Computed values

Co₄Pd₃(110) slab [Immm, no. 71], film thickness 10.5 Å; r²SCAN; work function Φ 4.9 eV
PtPd [P-6m2], (11-20) surface, 6.8 Å film; r2SCAN+SOC; work function Φ 4.8 eV
Ba₂PtPdGa₆(112̄0) slab [R3̄m, no. 166], film thickness 13.1 Å; r²SCAN; work function Φ 3.6 eV
La₃ZnAl₃Si₂(101̄0) slab [P6̄2m, no. 189], film thickness 12.5 Å; mBEEF; work function Φ 2.5 eV
GdAuSn(101̄0) slab [P6₃mc, no. 186], film thickness 12.1 Å; PBEsol; work function Φ 4.6 eV
TaNbCo(110) slab [Fmmm, no. 69], film thickness 8.5 Å; r2SCAN+rVV10; work function Φ 4.3 eV
trirutile WV₂O₆(001) slab, film thickness 8.6 Å; BEEF-vdW; work function Φ 4.1 eV
Au3AgIn5 [I-4m2], (100) surface, 9.2 Å film; HSE06; work function Φ 4.2 eV
Ca₃Ga₂Ge₂(010) slab [Immm, no. 71], film thickness 4.4 Å; r²SCAN; work function Φ 3.0 eV
Ga2AlB2P5 [Cm], (010) surface, 5.3 Å film; LDA; work function Φ 5.4 eV
CePdAl3 [I4mm], (100) surface, 6.4 Å film; HSE06; work function Φ 3.9 eV
NbWMo(110) slab [C2/m, no. 12], film thickness 7.8 Å; HLE17; work function Φ 4.3 eV